Calculated properties

Calculations on the solute Ru on the (110) surface of W (Im-3m) (unreconstructed, with the step along [1-11], on the vicinal (5 4 -1) surface with terraces 11.6 Å wide, one Ru per 8.2 Å of step) with r2SCAN+rVV10 on rescaled PBEsol geometries (remark: this method missed its lab check) yield a binding energy to the step (from its best terrace site to its best step site, positive if it gathers at steps) of 0.41 eV, a change in the step energy per length (on moving the Ru from the terrace to the step) of -50 meV/Å, a log10 of the ratio of its best step site's occupancy to its best terrace site's (dilute Boltzmann estimate at 25 °C) of 6.9, a log10 of the ratio of its best step site's occupancy to its best terrace site's (dilute Boltzmann estimate at 200 °C) of 4.4 and a log10 of the ratio of its best step site's occupancy to its best terrace site's (dilute Boltzmann estimate at 400 °C) of 3.1.

Calculations on adsorbed atomic H on the (111) surface of Rh (Fm-3m) (unreconstructed, with the B step (close-packed, with a triangular microfacet), on the vicinal (332) surface with terraces 12.3 Å wide, one H per 8.0 Å of step) with RPBE on rescaled PBEsol geometries (remark: the same calculation in r2SCAN+rVV10 missed its lab check; the binding is too near zero to tell its sign) yield a binding energy to the step (from its best terrace site to its best step site, positive if it gathers at steps) of 0.03 eV, a change in the step energy per length (on moving the H from the terrace to the step) of -3 meV/Å, a log10 of the ratio of its best step site's occupancy to its best terrace site's (dilute Boltzmann estimate at 25 °C) of 0.5, a log10 of the ratio of its best step site's occupancy to its best terrace site's (dilute Boltzmann estimate at 200 °C) of 0.3 and a log10 of the ratio of its best step site's occupancy to its best terrace site's (dilute Boltzmann estimate at 400 °C) of 0.2.